DFT results

Formula	Symmetry	Functional	Result
CsCl-type scandium antimonide	-	r2SCAN meta-GGA	mean Bader effective charge Q_B of Sc 1.48 e; mean Bader effective charge Q_B of Sb -1.48 e
Ba6HfO8	Fm-3m	r2SCAN meta-GGA	mean Bader effective charge Q_B of Ba 1.51 e; mean Bader effective charge Q_B of Hf 2.63 e; mean Bader effective charge Q_B of O -1.46 e
Mg2RhCu2	R-3m, no. 166	r2SCAN meta-GGA	mean Bader effective charge Q_B of Mg 1.56 e; mean Bader effective charge Q_B of Rh -1.81 e; mean Bader effective charge Q_B of Cu -0.66 e
SnSb4Te7	P-3m1, no. 164	r2SCAN+rVV10	mean Bader effective charge Q_B of Sn 0.68 e; mean Bader effective charge Q_B of Sb 0.60 e; mean Bader effective charge Q_B of Te -0.44 e
Sc4NiIr2Zn	R-3m	r2SCAN meta-GGA	mean Bader effective charge Q_B of Sc 1.57 e; mean Bader effective charge Q_B of Ni -1.01 e; mean Bader effective charge Q_B of Ir -2.33 e; mean Bader effective charge Q_B of Zn -0.61 e
Ac(NO3)(OH)2	P2_1, no. 4	r2SCAN+rVV10	mean Bader effective charge Q_B of Ac 2.39 e; mean Bader effective charge Q_B of N 0.90 e; mean Bader effective charge Q_B of H 0.59 e; mean Bader effective charge Q_B of O -0.90 e
SiH4Te	Amm2	r2SCAN+rVV10	mean Bader effective charge Q_B of Si 2.01 e; mean Bader effective charge Q_B of H -0.34 e; mean Bader effective charge Q_B of Te -0.66 e
Mg2Rh	Pnma	r2SCAN meta-GGA	mean Bader effective charge Q_B of Mg 1.51 e; mean Bader effective charge Q_B of Rh -3.02 e